| Compound | Space group | Case | Functional | Result |
|---|---|---|---|---|
| silver bismuth tungstate (AgBiW2O8) | #82 | - | DFT (r2SCAN) | lattice constant a 5.311 Å; lattice constant c 11.47 Å |
| Cu2Y2O5 | #12 | (1 0 0) surface, 17.2 Å film | DFT (PBEsol) | density of states within about 0.2 eV of the Fermi level 0.306 states/eV per atom |
| AuPdLa2Mg4 | #38 | point defect Pt_Au, 1 in 4 | DFT (r2SCAN) | substitution energy -0.86 eV |
| Ga2InP2As | #44 | - | DFT (PBEsol) | volume 22.6 Å³ per atom |